Calculated properties

LAK + Landauer transport gives N at the Σ9 (221)[1$\bar{1}$0] symmetric tilt grain boundary in fcc Ir (interstitial, 2.25 solute atoms per nm²) (remark: the same calculation in r2SCAN missed its lab check on pure metals' clean boundaries; may not be converged) a specific resistance added to the clean boundary's of 0.053 fΩ m², a specific resistance of 0.727 fΩ m², a mean electron reflection probability of 58.4 % and a Landauer conductance per area of 0.8025 ×10¹⁵ S/m².